Computed values

Calculations on the reaction [S]* + HfCl4 → Cl* + [S]HfCl3* at a full inhibitor layer of 1,2-ethanedithiol (bound by ethanedithiol → C2H4* + 2 S* + H2; 2.0 per nm²) on clean W(110) surface (1.48 nm² surface unit cell, gas-phase pressure of 10 Pa) with transition-state theory on r2SCAN+rVV10 (remark: not checked against measurements; with estimated vibrations) yield a log10 of the forward rate per site in s⁻¹, ignoring the reverse reaction (250 °C) of 4.1.

With PBE0-D4//rev-vdW-DF2, we obtain for solid Ga(C14H28NSi3)(Et)2 (C14H28NSi3 has SMILES C[Si](C)(C)[C-]([Si](C)(C)C)[Si](C)(C)c1ccccn1) (P-1 molecular solid, 2 f.u. in each primitive cell, hypothetical packing borrowed from the analogous aluminum compound) (remark: the same calculation in rev-vdW-DF2 missed its lab check on differences between like compounds) a static sublimation energy (no vibrations) of 119.7 kJ/mol, a sublimation enthalpy at 298 K (estimated as the static energy minus 2RT) of 114.8 kJ/mol and a D4 dispersion part of the static sublimation energy of 131.5 kJ/mol.

Calculations on an O atom (bonded to 4 In; 2.71 Å from the defect) at an O vacancy holding two H (charge 0; as two H on metals; the missing O was bonded to 3 In and 1 Zn; nearest metals In at 2.1 Å, In at 2.1 Å, In at 2.1 Å, In at 3.3 Å and In at 3.8 Å) in amorphous In-Ga-Zn oxide (In:Ga:Zn = 4:1:1) with r2SCAN (remark: such values missed their lab check; a learned potential made the glass; includes a lasting rearrangement of the glass; the sign means little, as η is near 1) yield a quadrupole coupling C_Q of ¹⁷O of 2.47 MHz and a field-gradient asymmetry η of 0.93.

Calculations on the etch step (*N)2SiF2 + F2(g) → (*N)SiF3 + *NF (F2 breaking the Si-N back bond; once the site has reacted with 1 HF; the site also has a dative bond to *NH2) on NH2/NH-terminated β-Si3N4(0001) (6.0 and 6.0 nm⁻², respectively) (1.50 nm² supercell) with RPBE//r2SCAN+rVV10 (remark: not checked against measurements) yield a reaction energy (from the separated reactants to the product) of -2.36 eV.

Calculations on Al0.75Sc0.25N:La (8.33 cat%), layered hexagonal structure with the layers fixed flat (epitaxially strained to the (0001) plane of the wurtzite phase at -1% biaxial strain, single Al32Sc12La4N48 SQS) with HSE06 on r2SCAN+rVV10 geometries (remark: not checked against measurements) yield an energy relative to the wurtzite film of 401.9 meV per formula unit.

Calculations on the reaction SiH2* → SiH* + H* on Ru/Si-terminated CsCl-type RuSi(110) with rev-vdW-DF2 yield a Si-H distance in the transition state (breaking bond) of 3.46 Å, a magnitude of the transition state's imaginary frequency (rigid slab) of 500 cm-1, a net Bader charge on the adsorbate in the transition state of 0.27 e and a zero-point correction to the forward barrier of -0.10 eV.

With rev-vdW-DF2, we obtain for the surface reaction cyclo[CH(SiCl3)CHCHCHCH](ads) → cyclo[CH(SiCl2)CHCHCHCH](ads) + Cl(ads) on NiSi(111) with mixed Ni/Si termination a Si-Cl distance in the transition state (breaking bond) of 2.73 Å, a magnitude of the transition state's imaginary frequency (rigid slab) of 114 cm-1, a net Bader charge on the adsorbate in the transition state of -2.27 e and a zero-point correction to the forward barrier of -0.04 eV.

With HISS, we obtain for the V_N–Ca_Ga center in gallium nitride (GaN) (total spin moment of 0 μB in the +2 charge state and 1 μB in the +1 charge state) (remark: such values missed their lab check) an emission width at 0 K (electron capture at charge +2) of 0.41 eV.

With PBEsol (partly with r2SCAN force constants) + T-matrix and Boltzmann transport, we obtain for the Sb_C defect in cubic diamond (carbon) (q = +1, without phonon-carrier scattering) (remark: the same calculation in r2SCAN missed its lab check on dopants that give free carriers; from a small supercell, whose images affect the defect strongly) a lattice thermal conductivity at 300 K (1e17 defects/cm³) of 2280 W/(m K), a lattice thermal conductivity at 300 K (1e18 defects/cm³) of 2100 W/(m K), a lattice thermal conductivity at 300 K (1e19 defects/cm³) of 1420 W/(m K) and a lattice thermal conductivity at 300 K (1e20 defects/cm³) of 466 W/(m K).

Calculations on the intermediate in the aqueous oxidation of the Si-Si bond of SiF3-Si(SiH3)3 (a cluster model of silicon) by HO2⁻ (3 further explicit waters, etchant at 1 mol/L, multistep oxidation; at this point: adduct) with ωB97M-V/SMD//B3LYP-D4 yield a Si-Si Wiberg bond order (bond to the leaving group) of 0.81, an intrinsic atomic orbital charge on the central Si of 1.70 e, an intrinsic atomic orbital charge on the leaving Si of -0.28 e and a Si-O Wiberg bond order (new bond) of 0.55.

With RPBE ΔSCF on r2SCAN+rVV10 geometries, we obtain for an O atom (in CHO2; bonded to C, and to Ru of the surface) of reacted HCOOH (split into CHO2 (on Ru) and H (on Ru)) on bare Ru(0001) (coverage 0.99 per nm²) (remark: not checked against measurements; other products may be lower) a core-level O 1s binding-energy shift (relative to O bonded to C in gaseous HCOOH, after adding the adsorbate-free surface's work function) of -2.87 eV.

With r2SCAN, we obtain for the Hf_i defect in baddeleyite-type hafnium oxide (in the q = 0 charge state) a Bader charge of Hf (one atom 3.4 Å from the defect's centre) of 2.54 e.

Calculations on a stack of monoclinic HfO2(010) between TiN(001) electrodes (int. 2) with r2SCAN (remark: one small model of the interface) yield an areal density of N-Hf bonds from electrode to oxide of 4.7 per nm², a mean length of N-Hf bonds from electrode to oxide of 2.45 Å, an areal density of Ti-O bonds from electrode to oxide of 10.3 per nm² and a mean length of Ti-O bonds from electrode to oxide of 2.12 Å.

With r2SCAN-D4//ωB97X-D3(BJ), we obtain for gaseous Pt(acac)⁻ (triplet, anion of: (acetylacetonato)platinum) (remark: the singlet is spin-contaminated, so the true gap may differ much) an electronic energy of the singlet relative to the triplet of 0.17 eV.

Calculations on the Mg_Ta defect 1.2 Å beneath the Si-terminated (10-12) surface of TaSi2 (structural relaxation displaces magnesium from the site) with rev-vdW-DF2 (remark: this method missed its lab check on pure metals) yield a substitution energy (Mg taken from solid Mg, Ta returned to solid Ta) of 0.81 eV and a segregation energy (from the like site 4.2 Å deep, negative if this site is favored) of -1.95 eV.

Calculations on polar orthorhombic (Pca2_1) ZrO2, Gd on 6.25% of cation sites, Ge on 3.12% of cation sites, compensating O vacancies on 1.56% of O sites (0 GPa, one Zr29Gd2GeO63 quasirandom supercell, spatially uniform +P to −P switching, tetragonal pathway) with PBEsol (remark: not checked against measurements; probably an upper bound) yield a switching barrier of 28.7 meV per formula unit.